Computed values

Compound & Symmetry & Method & Splitting of the top two valence bands [eV] \\
\hline
AlSbO$_3$ & #148 & r2SCAN+rVV10 & 1.13 \\
Y$_2$OSeF$_2$ & #176 & r2SCAN meta-GGA & 0.00 \\
C2H6PONSCl2 & P-1 & r2SCAN+rVV10 & 0.05 \\
Th(C2O4)2·4H2O & C2/c & r2SCAN+rVV10 & 0.00 \\
Ca3InN3 & P63/m & r2SCAN meta-GGA & 0.06 \\
Bi2AlRb3 & Ibam, no. 72 & r2SCAN+rVV10 & 0.13 \\
C$_2$H$_6$BF$_4$N$_5$ & #2 & r2SCAN+rVV10 & 0.12 \\
cubic Rb$_2$GeF$_6$ & - & r2SCAN meta-GGA & 0.00 \\